First-principles data

formula; space group; system; functional; remark; result
(0 1 0)-oriented orthorhombic LaSn2 surface; Cmmm, orthorhombic; -; RPBE; -; ΔE_O (RPBE) -1.337 eV
(1 0 0)-oriented tetragonal Cu2SeBr surface; I-42d, tetragonal; -; RPBE; relaxed again to a c axis 9% longer than its try's; "ΔE_O (RPBE) 2.03 eV; DFT-RPBE CO adsorption energy -0.35 eV; ΔE(*O) − ΔE(*CO) (GGA-RPBE) 2.38 eV"
ScTi2N3; C2/m; slab: large; RPBE; -; ΔE_O (RPBE) -0.426 eV
cubic Ga3Ge; Fm-3m, cubic; -; RPBE; +0.07 eV on another face; "ΔE_O (RPBE) 0.38 eV; ΔE(*O) − ΔE(*CO) (GGA-RPBE) 0.39 eV"
tetragonal Fe3AlSi2; P4/mmm, tetragonal; -; RPBE; -; ΔE_O (RPBE) -0.615 eV
(2 1 1)-oriented orthorhombic TiW3B4 surface; Amm2, orthorhombic; slab: large; RPBE; -; ΔE_O (RPBE) -1.208 eV
(0 0 1)-oriented tetragonal ditungsten boride surface; I4/mcm, tetragonal; -; RPBE; -; "ΔE_O (RPBE) -1.71 eV; ΔE_C (RPBE) -0.15 eV; RPBE adsorption energy difference E_ads(C) − E_ads(O) 1.56 eV"
Mg2Rh3Sn; Cmmm; (131) surface; RPBE; -; "ΔE_O (RPBE) -0.02 eV; DFT-RPBE CO adsorption energy -1.90 eV; ΔE(*O) − ΔE(*CO) (GGA-RPBE) 1.885 eV"
orthorhombic nickel monophosphide; Cmc21, orthorhombic; -; RPBE; +0.00 eV on another face; ΔE_O (RPBE) 0.24 eV
(0001)-oriented rhombohedral CeIr3 surface; R-3m, rhombohedral; -; RPBE; -; ΔE_O (RPBE) -1.03 eV
(1 1 0)-oriented cubic PdIn2 surface; Fm-3m, cubic; slab: large; RPBE; relaxed again to a volume 9% larger than its try's; ΔE_O (RPBE) 0.73 eV
(1 1 0)-oriented Heusler Co2FeGe surface; -; -; RPBE; -; "ΔE_O (RPBE) 0.03 eV; ΔE_C (RPBE) 1.77 eV; RPBE adsorption energy difference E_ads(C) − E_ads(O) 1.735 eV"